DFT results

r²SCAN+rVV10 predicts that BaTeSe2 (P2/m) has an electron density-of-states effective mass of 0.33 m_0, an effective density of states at the conduction band edge at 300 K of 4.7e+18 cm^-3, an energy distance from the lowest conduction band to the next of 1.27 eV, a hole eff. mass of 0.45 m_0, a m_dh* of 0.75 m_0 and a 300 K effective density of valence-band states N_V of 1.6e+19 cm^-3.
r2SCAN predicts that Ca3Mg7Ir4 (C2/m) has an unscreened plasma energy of the conduction electrons of 2.90 eV, a lowest principal unscreened plasma frequency of 2.68 eV, an energy of the lowest plasmon mode of 9.67 eV, a plasmonic figure of merit −ε′/ε″ at 633 nm of 0.24, a solar absorptance of an opaque sample of 39 % and a luminous transmittance of a 10 nm thick film of 25 %.
r²SCAN+rVV10 gives La8GeAs3Te4 (R-3m) a Te 5s projected DOS at the Fermi level (states/eV per Te atom) of 0.002 and a Te 5p projected DOS at the Fermi level (states/eV per Te atom) of 0.070.
r2SCAN gives CaNi2GeP (I4mm) a plasma frequency ω_p of 4.70 eV, an RMS Fermi velocity of 4.69 ×10⁵ m/s, a λ × ρ_0 of 11.3 ×10⁻¹⁶ Ω m², a minimum plasma energy ħω_p of 4.48 eV, a Drude plasma energy (maximum over directions) of 5.09 eV and a ρ_0λ along the best axis of 11.3 ×10⁻¹⁶ Ω m².
r2SCAN predicts that Sc3Au2Ga3 (Cmcm) has a Re(ε) at 633 nm of -0.98 and an imaginary dielectric function ε_2(633 nm) of 16.
r2SCAN predicts that HgCrSeO6 (C2) has a net magnetization of 0.00 Bohr magnetons per atom.
r²SCAN+rVV10 shifted to the HSE06 gap predicts that ordered Sr0.75Ca0.25S (P4/mmm) has an E_onset (direct absorption, α = 1/μm) of 3.90 eV, a computed offset of the absorption onset above the band gap of 0.49 eV, an E_onset (direct absorption, α = 10/μm) of 4.10 eV, a direct-transition absorption coefficient α(589 nm) of 0.00 per μm and an ideal solar cell efficiency for a 0.5 μm thick absorber with direct absorption only of 0.1 %.
r2SCAN gives strontium orthogermanate (Pna21) a 4s orbital population per Ge atom (occupied states) of 0.5, an occupied Ge 4s band centre relative to the VBM of -6.00 eV, a 4p orbital population per Ge atom (occupied states) of 1.0, an occupied Ge 4p band centre relative to the VBM of -3.21 eV, a 2p orbital population per O atom (occupied states) of 5.2 and an occupied O 2p band centre relative to the VBM of -1.53 eV.